First-principles data

Task: estimate the MACE-MPA-0 (machine-learned potential) result for Ag₅InPO₆ in P312.
Answer: ΔEf -0.89 eV atom⁻¹

Q: What does WC give for Hf₅N₅O₂ in C2/m (remark: doubtful: it includes the strain energy of another functional's geometry)?
A: The ΔEf is -2.45 eV atom⁻¹.

Q: What does GGA-PBE give for C3Hf3N8 in Imm2 (remark: doubtful)?
A: The ΔEf is -0.07 eV atom⁻¹.

Q: What does GGA-PBE give for Hf₂TiN₂ in R3m?
A: The ΔEf is -1.45 eV atom⁻¹.

Q: What does GGA-PBE give for Al₄N₃P in Pm?
A: The ΔEf is -0.98 eV atom⁻¹.

Task: estimate the GGA-PBEsol result for Ba₃Mn₂O₈ in R3̄m.
Answer: ΔEf -2.42 eV atom⁻¹

Q: What does PET-OMAD-S (machine-learned potential) give for ZrGeTe₄ in Cmc2₁ (remark: doubtful: it includes the strain energy of another functional's geometry)?
A: The ΔEf is -0.53 eV atom⁻¹.

Task: estimate the vdW-DF-cx result for NbSiO₄ in P2 (remark: doubtful: it includes the strain energy of another functional's geometry).
Answer: ΔEf -2.42 eV atom⁻¹

Q: What does GGA-PBE give for PbTiO3 in R3m?
A: The ΔEf is -2.27 eV atom⁻¹.
In experiments on PbTiO3 (distorted CaTiO3 type, P4mm), the formation enthalpy is -286.5 kcal/mol, or -2.485 eV/atom (298 K).

Task: estimate the LDA result for LaNi₃B₂ in P6/mmm (remark: doubtful: it includes the strain energy of another functional's geometry).
Answer: ΔEf -0.35 eV atom⁻¹

Q: What does GGA-PBE give for In₂TeO in Ima2?
A: The ΔEf is -0.57 eV atom⁻¹.

Task: estimate the GGA-PBEsol result for Ru4SbP in P4mm.
Answer: ΔEf 0.01 eV atom⁻¹

Task: estimate the GGA-PBE result for VNbO5 in Pm (remark: doubtful: it includes the strain energy of another functional's geometry).
Answer: ΔEf -2.34 eV atom⁻¹

Q: What does vdW-DF-cx give for Ta₂CSi in R3̄m (remark: doubtful: it includes the strain energy of another functional's geometry)?
A: The ΔEf is -0.45 eV atom⁻¹.

Task: estimate the PBE+U result for RbVFeF₇ in Cmcm.
Answer: ΔEf -2.93 eV atom⁻¹

Q: What does PBE+D2 give for RhCu in Pmma (remark: doubtful: it includes the strain energy of another functional's geometry)?
A: The ΔEf is 0.14 eV atom⁻¹.

Task: estimate the GGA-PBE result for Pd4GeSi3 in R3.
Answer: ΔEf -0.36 eV atom⁻¹

Q: What does GGA-PBE give for La₂ScGaO₆ in Fm3̄m (remark: doubtful: it includes the strain energy of another functional's geometry)?
A: The ΔEf is -2.94 eV atom⁻¹.

Q: What does GGA-PBE give for RuNi3GeSi3 in Pm (remark: doubtful: it includes the strain energy of another functional's geometry)?
A: The ΔEf is -0.46 eV atom⁻¹.

Task: estimate the MS2 result for Ga3PAsSb in Cm.
Answer: ΔEf -0.27 eV atom⁻¹

Q: What does r²SCAN give for HfMoS₃ in P2₁/m (remark: doubtful: it includes the strain energy of another functional's geometry)?
A: The ΔEf is -1.30 eV atom⁻¹.

Q: What does GGA-PBEsol give for Fe₄Ni in Fmmm?
A: The ΔEf is 0.02 eV atom⁻¹.

Task: estimate the rSCAN result for Hf3Si5C8 in P-4.
Answer: ΔEf -0.19 eV atom⁻¹

Task: estimate the r²SCAN result for WMoAl10 in P312 (remark: doubtful: it includes the strain energy of another functional's geometry).
Answer: ΔEf -0.22 eV atom⁻¹

Task: estimate the GGA-PBE result for Be3La2P4 in P-6m2.
Answer: ΔEf -0.69 eV atom⁻¹

Q: What does PBE+U give for RbK₂Ni₂F₇ in I4/mmm?
A: The ΔEf is -2.71 eV atom⁻¹.

Task: estimate the LDA result for BN in P63/mmc (started as NiAs type) (remark: doubtful: it includes the strain energy of another functional's geometry).
Answer: ΔEf -0.09 eV atom⁻¹
Experiment gives BN (hexagonal, P63/mmc) a formation enthalpy of -60.7 kcal/mol (298 K, combustion calorimetry).

Q: What does PET-MAD-S 1.6 (machine-learned potential) give for Ti3B2Si in P63/mmc?
A: The ΔEf is -0.46 eV atom⁻¹.

Q: What does GGA-PBEsol give for CaInAs in P6₃/mmc?
A: The ΔEf is -0.47 eV atom⁻¹.

Task: estimate the GGA-PBE result for ZrTiNbN₃ in Imm2.
Answer: ΔEf -1.52 eV atom⁻¹

Q: What does GGA-PBE give for Na₂MnCl₄ in Pbam (spins ferromagnetic)?
A: The ΔEf is -1.52 eV atom⁻¹.

Task: estimate the PBE+D3(BJ) result for W₃TiSe₅Te₃ in Pm.
Answer: ΔEf -0.45 eV atom⁻¹